## monoclinic disilicon hexabromide (space group C2/m)
HSE06@PBE results
theoretical electronic band gap: 5.11 eV